Simulation summary

We ran r²SCAN on an O atom (bonded to 3 In and 1 Ga; to 2 In and 2 Ga without the defect; 3.52 Å from the defect) at an O vacancy (charge +2; the missing O was bonded to 2 In and 2 Ga; nearest metals Ga at 2.3 Å, In at 2.3 Å, Ga at 2.4 Å, In at 2.6 Å and Ga at 3.4 Å) in amorphous In-Ga mixed oxide with a molar In-to-Ga ratio of 3:1 (remark: such values missed their lab check; a learned potential made the glass; includes a lasting rearrangement of the glass; the sign means little, as η is near 1) and found that its NQCC C_Q for ¹⁷O is -2.54 MHz and its electric field gradient asymmetry parameter is 0.98.
When an O atom (bonded to 3 In and 1 Ga; 3.19 Å from the defect) at an O vacancy holding one H (charge -1; as H on metal; the missing O was bonded to 1 In, 1 Ga and 1 Zn; nearest metals Zn at 1.9 Å, Ga at 1.9 Å, In at 2.2 Å, Ga at 3.2 Å and In at 3.7 Å) in amorphous In-Ga-Zn-O (In:Ga:Zn = 3:2:1) is calculated with HSE06 on r2SCAN geometries (remark: such values missed their lab check; a learned potential made the glass; metals trap two of the electrons, and in HSE06 such forms are almost never as stable as charge +1; the sign means little, as η is near 1), the NQCC C_Q for ¹⁷O is -3.17 MHz.
We ran r²SCAN on an O atom (bonded to 1 Ga and 3 Zn; 3.01 Å from the defect) at an O vacancy holding one H (charge +1; as H on metal; the missing O was bonded to 1 Ga and 3 Zn; nearest metals Ga at 1.8 Å, Zn at 2.0 Å, Zn at 2.5 Å, Zn at 2.7 Å and Ga at 3.2 Å) in amorphous Ga-Zn oxide (Ga:Zn = 1:5) (remark: such values missed their lab check; a learned potential made the glass) and found that its NQCC C_Q for ¹⁷O is 3.83 MHz and its electric field gradient asymmetry parameter is 0.22.
When an O atom (bonded to 2 In and 1 Ga; 2.97 Å from the defect) at an O vacancy with one H 2.4 Å away (charge -1; as H on metal; the missing O was bonded to 1 In and 2 Ga; the metals nearest to the vacant site are Ga at 1.3 Å, In at 1.9 Å, Ga at 2.2 Å, Ga at 3.6 Å and In at 3.6 Å) in amorphous In-Ga mixed oxide with a molar In-to-Ga ratio of 1:1 is calculated with r²SCAN (remark: such values missed their lab check; a learned potential made the glass; metals trap two of the electrons, and in HSE06 such forms are almost never as stable as charge +1), the NQCC C_Q for ¹⁷O is 5.66 MHz and the electric field gradient asymmetry parameter is 0.06.
We ran HSE06 on r2SCAN geometries on an O atom (neighbours Zn at 2.00 Å (which has 4 O), Zn at 2.00 Å (4 O), Zn at 2.09 Å (4 O), In at 2.16 Å (5 O); 3.21 Å from the defect) at an O vacancy (charge 0; the missing O was bonded to 2 In and 2 Zn; nearest metals In at 1.5 Å, In at 2.0 Å, Zn at 2.5 Å, Zn at 2.9 Å and Zn at 3.0 Å) in amorphous In-Zn mixed oxide with a molar In-to-Zn ratio of 1:3 (remark: such values missed their lab check; a learned potential made the glass; includes a lasting rearrangement of the glass) and found that its NQCC C_Q for ¹⁷O is 2.77 MHz and its electric field gradient asymmetry parameter is 0.15.
When an O atom (bonded to 3 Ga; 1.35 Å from the defect) at an O vacancy with two H 4.2 and 7.2 Å away (charge +2; as one H on metal and a hydroxyl; the missing O was bonded to 3 Ga; the metals nearest to the vacant site are Ga at 1.9 Å, Ga at 2.2 Å, Ga at 2.3 Å, Ga at 3.0 Å and Ga at 3.0 Å) in amorphous In-Ga oxide (In:Ga = 1:5) is calculated with r²SCAN (remark: such values missed their lab check; a learned potential made the glass), the NQCC C_Q for ¹⁷O is 4.92 MHz and the electric field gradient asymmetry parameter is 0.18.
When an O atom (bonded to 3 Ga; 2.35 Å from the defect) at interstitial H (charge -1; as H on metal; nearest metals Zn at 1.7 Å, Ga at 1.7 Å, Ga at 2.6 Å, Ga at 2.6 Å and Ga at 3.3 Å) in amorphous Ga-Zn mixed oxide with a molar Ga-to-Zn ratio of 5:1 is calculated with r²SCAN (remark: such values missed their lab check; a learned potential made the glass; usually not the lowest form at this charge), the NQCC C_Q for ¹⁷O is 5.38 MHz and the electric field gradient asymmetry parameter is 0.32.
We ran HSE06 on r2SCAN geometries on an O atom (bonded to 4 In; 2.61 Å from the defect) at two interstitial H from a split H2 (charge 0; as one H on metal and a hydroxyl; the metals nearest to either H are In at 1.8 Å, Ga at 2.6 Å, In at 2.7 Å, In at 2.7 Å and In at 2.8 Å) in amorphous In-Ga mixed oxide with a molar In-to-Ga ratio of 2:1 (remark: such values missed their lab check; a learned potential made the glass; the sign means little, as η is near 1) and found that its NQCC C_Q for ¹⁷O is -3.11 MHz.
We ran HSE06 on r2SCAN geometries on an O atom (bonded to 1 In, 1 Ga and 2 Zn; 2.59 Å from the defect) at an O vacancy with one H 3.8 Å away (charge -1; as H on metal; the missing O was bonded to 1 Ga and 2 Zn; the metals nearest to the vacant site are In at 1.6 Å, In at 1.8 Å, Zn at 1.9 Å, Zn at 3.5 Å and In at 3.6 Å) in amorphous In-Ga-Zn-O (In:Ga:Zn = 5:1:3) (remark: such values missed their lab check; a learned potential made the glass; it may ionize in a larger cell; metals trap two of the electrons, and in HSE06 such forms are almost never as stable as charge +1) and found that its NQCC C_Q for ¹⁷O is -2.00 MHz.
When an O atom (bonded to 2 Ga at 1.84 to 1.87 Å) in amorphous In-Ga-Zn-O (In:Ga:Zn = 2:3:1) (quenched structure 5, no defects) is calculated with r²SCAN (remark: such values missed their lab check; a learned potential made the glass), the NQCC C_Q for ¹⁷O is 5.30 MHz and the electric field gradient asymmetry parameter is 0.69.
When an O atom (bonded to 1 In and 3 Zn; 2.85 Å from the defect) at interstitial H (charge -1; as H on metal; nearest metals Zn at 1.6 Å, Zn at 1.7 Å, Zn at 2.9 Å, Zn at 3.2 Å and Zn at 3.2 Å) in amorphous In-Zn mixed oxide with a molar In-to-Zn ratio of 1:5 is calculated with LAK on r2SCAN geometries (remark: such values missed their lab check; a learned potential made the glass; usually not the lowest form at this charge; includes a lasting rearrangement of the glass), the NQCC C_Q for ¹⁷O is -2.05 MHz.
When an O atom (bonded to 1 Ga and 3 Zn; 3.63 Å from the defect) at interstitial H (charge -1; as a hydroxyl; nearest metals Zn at 2.3 Å, Zn at 2.4 Å, Ga at 2.6 Å, Zn at 2.6 Å and In at 3.0 Å) in amorphous In-Ga-Zn-O (In:Ga:Zn = 1:3:6) is calculated with HSE06 on r2SCAN geometries (remark: such values missed their lab check; a learned potential made the glass; metals trap two of the electrons, and in HSE06 such forms are almost never as stable as charge +1; includes a lasting rearrangement of the glass), the NQCC C_Q for ¹⁷O is 4.01 MHz.
We ran HSE06 on r2SCAN geometries on an O atom (bonded to 3 Ga; 3.40 Å from the defect) at an O vacancy (charge +2; the missing O was bonded to 3 Ga; nearest metals Ga at 1.7 Å, Ga at 2.1 Å, Ga at 2.8 Å, Ga at 3.1 Å and Ga at 3.6 Å) in am-Ga2O3 (remark: such values missed their lab check; a learned potential made the glass; includes a lasting rearrangement of the glass) and found that its NQCC C_Q for ¹⁷O is 5.53 MHz.
When an O atom (bonded to 2 In and 2 Zn at 1.99 to 2.47 Å) in amorphous In-Ga-Zn-O (In:Ga:Zn = 5:1:6) (quenched structure 6, no defects) is calculated with r²SCAN (remark: such values missed their lab check; a learned potential made the glass), the NQCC C_Q for ¹⁷O is 3.15 MHz and the electric field gradient asymmetry parameter is 0.74.
When an O atom (bonded to 2 In and 2 Ga; 3.51 Å from the defect) at interstitial H (charge +1; as a hydroxyl; nearest metals Zn at 2.4 Å, In at 2.7 Å, In at 2.8 Å, Zn at 2.9 Å and Ga at 3.2 Å) in amorphous In-Ga-Zn-O (In:Ga:Zn = 1:4:1) is calculated with LAK on r2SCAN geometries (remark: such values missed their lab check; a learned potential made the glass), the NQCC C_Q for ¹⁷O is 1.48 MHz.
When an O atom (bonded to 1 In, 1 Ga and 1 Zn; to 1 In and 2 Ga without the defect; 3.70 Å from the defect) at interstitial H (charge -1; as a hydroxyl; nearest metals Zn at 2.3 Å, Ga at 2.6 Å, In at 2.7 Å, In at 2.7 Å and In at 2.8 Å) in amorphous In-Ga-Zn-O (In:Ga:Zn = 1:2:1) is calculated with LAK on r2SCAN geometries (remark: such values missed their lab check; a learned potential made the glass; metals trap two of the electrons, and in HSE06 such forms are almost never as stable as charge +1; includes a lasting rearrangement of the glass), the NQCC C_Q for ¹⁷O is 5.12 MHz.